First-principles data

Hf-doped wurtzite AlN with Hf on 6.25% of cation sites and charge-compensating vacancies on 2.08% of cation sites, (0001) film at -3% biaxial strain, one quasi-random Al44Hf3N48 cell; PBEsol (remark: not checked against measurements); ε⊥(0) relative to c at fixed strain 8.54; static dielectric constant along c at fixed strain 10.14
amorphous ternary oxide containing indium and gallium in a mole ratio of 1 to 1, O atom (bonded to 3 In; 2.45 Å from the defect) at an O vacancy (charge 0; the missing O was bonded to 3 In and 1 Ga; nearest metals Ga at 1.7 Å, In at 2.0 Å, In at 2.5 Å, In at 2.7 Å and In at 3.2 Å); r2SCAN (remark: such values missed their lab check; a learned potential made the glass; it may ionize in a larger cell); ¹⁷O quadrupole coupling constant (C_Q) 4.80 MHz; asymmetry ηQ of the quadrupole coupling tensor 0.55
amorphous SiO2 with 4.1 OH per nm², band of the rock of CH3 bonded to N (mixed with the antisymmetric deformation of CH3 bonded to N; the highest in wavenumber of 4 such; one mode per cell) at the reacting site after the step O-H* + O-Hf(C5H5)(NMe2)2* → (O)2Hf(C5H5)(NMe2)* + HNMe2 (earlier: HfCp(NMe2)3 binds at O-H and loses NMe2 as HNMe2), 1.5 nm² cell; rev-vdW-DF2 (remark: such values missed their lab check in r2SCAN+rVV10; one small patch, and a learned potential made the glass; the product may have lower forms); band position (harmonic approximation) 1221 cm-1
cleavage of hydrogen from surface-bound SiH3OH, with SiH2OH and H both staying adsorbed, on Mo3Si(110) terminated by silicon; RPBE//rev-vdW-DF2 (remark: not checked against measurements); reaction energy with each species adsorbed separately 0.28 eV
Al0.83Sc0.17N:La (8.33 cat%), layered hexagonal structure with the layers fixed flat, stress-free, one quasi-random Al36Sc8La4N48 cell; HSE06 on r2SCAN+rVV10 geometries (remark: not checked against measurements); ΔEv relative to wurtzite (anion alignment) 0.66 eV; LUMO level relative to the wurtzite phase's LUMO, aligned at the anions -0.39 eV
monoclinic HfO2 (P21/c), interstitial Co, in the lowest form on its migration path; r2SCAN (remark: a rival form or path lies close; not checked against measurements); relaxation volume in charge state +2 with the Fermi level at the valence band maximum 5.4 Å^3; relaxation volume at charge +2, Fermi level at the bottom of the conduction band 7.2 Å^3
a Si vacancy near the interface of SiO2 on the polar faces of 4H-SiC, 3.8 Å into the 4H-SiC from interface 2, the C face, (000-1), of 4H-SiC against SiO2, at a site bonded to 4 C; HSE06 (remark: one site in one model; this method missed its lab check); C-13 Fermi contact hyperfine constant A_iso of the most spin-polarized atom, charge state -3 135.7 MHz
amorphous indium gallium zinc oxide with an atomic ratio of In:Ga:Zn = 2:2:1, O atom (bonded to 2 In and 1 Ga; 2.90 Å from the defect) at interstitial H (charge -1; as H on metal; nearest metals Ga at 1.5 Å, Ga at 2.5 Å, In at 2.6 Å, In at 3.0 Å and In at 3.1 Å); LAK on r2SCAN geometries (remark: such values missed their lab check; a learned potential made the glass; usually not the lowest form at this charge; includes a lasting rearrangement of the glass); ¹⁷O quadrupole coupling constant (C_Q) 4.70 MHz
dissociative electron ionisation of an isolated Rh(CO)(NH3) molecule into Rh(NH3)⁺, neutral CO and 2 outgoing electrons; r2SCAN-D4//ωB97X-D3(BJ) (remark: not checked against measurements); 0 K thermochemical threshold energy 9.12 eV
Ru_i in amorphous ZrO2, mean over cells' lowest sites; r2SCAN+rVV10 on r2SCAN geometries (remark: not checked against measurements; a learned potential made the glass); E(4+/3+) - E_VBM 1.34 eV; E(3+/2+) - E_VBM 1.85 eV; E(2+/1+) - E_VBM 2.62 eV; E(1+/0) - E_VBM 2.84 eV; acceptor ionization energy (0/1-) 3.52 eV
the reaction Mo(NH2)(CO)3* → Mo(NH2)(CO)2* + CO* on Mo/N-terminated β-Mo2N(001); rev-vdW-DF2; d(Mo–C) at the transition state for the bond being cleaved 2.75 Å; imaginary frequency of the transition state (magnitude, rigid slab) 7 cm-1; net Bader charge of the adsorbate at the transition state -1.92 e; ZPE(TS) − ZPE(reactant state) 0.01 eV
SiH2* on Co(0001); RPBE//rev-vdW-DF2 (remark: the same calculation in rev-vdW-DF2 missed its lab check); ΔE_form (ref. SiH4(g) and H2(g)) -0.71 eV
SiMe3Cl adsorbed on bare Si(100), with buckled dimers (p(2×2)), coverage 0.85 per nm², reacted: split into SiC3H9 (on Si) and Cl (on Si), 1 Si-Cl bond opened; rev-vdW-DF2//r2SCAN+rVV10 (remark: the same calculation in r2SCAN+rVV10 missed its lab check; other products may be lower); E_ads for reactive adsorption from the gas phase (negative if exothermic) -2.18 eV
cubic Cu (Fm-3m, #225), (111) cleavage through a layer of substitutional Li on Cu sites, 4.52 Li per nm² or 1 per 4 primitive cells of the plane, neutral cell, cut between atomic planes 2.06 Å apart; r2SCAN (remark: not checked against measurements); relaxed work of separation W_sep (both surfaces combined) 2.85 J/m²
wurtzite Ga0.75Sc0.25N with 2.08% B on the cation sublattice, stress-free, one quasi-random Ga35Sc12BN48 cell, uniform polarization reversal through the layered hexagonal structure; r2SCAN+rVV10 (remark: this method missed its lab check; real films switch at far lower fields); intrinsic switching field from the maximum slope of the energy path, forward 24.6 MV/cm; Ec (intrinsic, max. path slope, backward) 24.6 MV/cm
C2H5* dissociation to CH3* + CH2* on Si-terminated WSi2(112) (tetragonal phase); harmonic transition-state theory on rev-vdW-DF2 (remark: this method missed its lab check on barriers); log10 of the forward rate constant in s⁻¹ at 200 °C -13.1; log10 of the forward rate constant in s⁻¹ at 300 °C -8.6; log10 of the forward rate constant in s⁻¹ at 400 °C -5.4